Calculated properties

compound; case; method; remark; adsorption energy before reaction (negative if bound) [eV]; reaction energy (from the separated reactants to the separated products) [eV]; reaction energy (from the separated reactants to the adsorbed products, before desorption) [eV]; desorption energy of the gaseous product [eV]
hydrogen-covered silicon (001)-2×1 surface containing rebonded SB steps; "reaction Si2H6(g) + H* → Si2H5* + H2(g) (exchange with a surface group; the molecule's Si atom gives one of its own H atoms to the leaving group, and takes the surface's) at a surface Si atom that is rebonded to a step, 4.73 nm² cell"; ωB97M-V//r2SCAN+rVV10; not checked against measurements; -0.53; -0.28; -0.37; 0.09
OH-terminated amorphous SiO2 (4.1 OH/nm²); "reaction O-SiH2I* + H2O → O-SiH2(OH)* + HI (co-reactant's ligand exchange; following O-H* + SiH2I2 → O-SiH2I* + HI; the grafted Si is bonded to one O of the surface), 1.45 nm² cell"; ωB97M-V//r2SCAN+rVV10 with a CCSD(T) cluster correction; "not checked against measurements; one patch of a glass that a learned potential made"; -0.50; -0.29; -0.69; 0.40